Calculations on cubic Cu7Rh [Fm-3m, #225] with r2SCAN+rVV10 yield a theoretical bandgap energy of 0.00 eV.
With BLYP, we obtain for tetragonal ZnIr4Ca2Si3 [P-4m2, #115] a theoretical bandgap energy of 0.00 eV.
Measurements on unstrained PbO (orthorhombic, Pbcm) find a band gap of 2.67 eV (300 K, indirect). Calculations on β-lead(II) oxide [Pbcm, #57] (+0.8% uniaxial strain along [001]) with GLLB-SC yield a theoretical bandgap energy of 3.99 eV.
Calculations on tetragonal zinc peroxide [I41/amd, #141] with r2SCAN meta-GGA yield a V/N of 11.7 Å³/atom.
With optB86b-vdW, we obtain for monoclinic SnTiS2Se2 [Cm, #8] a theoretical bandgap energy of 0.00 eV.
With DFT (PBEsol), we obtain for B2 VRu [Pm-3m] (+2.4% uniaxial strain along [111], other dimensions held) an average DOS within approximately ±0.2 eV of the Fermi level of 1.732 states/eV per atom, an average band velocity magnitude at E_F of 2.881 10⁵ m/s, an E_strain of 8.852 meV/atom and a uniaxial stress (+ tensile, − compressive) of 9.181 GPa.
Calculations on monoclinic SnCd6S3Se4 [Cm, #8] (-2% biaxial strain in the (001) plane) with BLYP yield an average DOS within approximately ±0.4 eV of the Fermi level of 0.073 states/eV per atom.
With DFT (PBEsol), we obtain for orthorhombic ZnEu [Pnma, #62] a bulk modulus of 35 GPa.